Simulation summary

[PBEsol + transition-state theory with r²SCAN vibrations] Mo surface vacancy of Si-terminated MoSi2(112) in the C11b structure, surface atoms displaced to the lowest-energy structure found in the as-cut cell (remark: the same calculation in r2SCAN missed its lab check on pure metals' adatoms; its lowest form is Si vacancy plus Mo vacancy plus Si adatom; a lower path may exist; a lower form of the defect may exist; may depend on the cell's size; this form of the face wouldn't be stable in equilibrium): log10 of the defect's own diffusion coefficient in cm²/s at 300 °C (across [11-1]) = -37.7
[RPBE + transition-state theory with r²SCAN vibrations] Si vacancy in the terminating Si layer of C11b WSi2(112), surface atoms displaced to the lowest-energy structure found in the as-cut cell (remark: the same calculation in r2SCAN missed its lab check on pure metals' adatoms; may depend on the cell's size; this form of the face wouldn't be stable in equilibrium): log10 of the defect's own diffusion coefficient in cm²/s at 300 °C (along [11-1]) = -9.8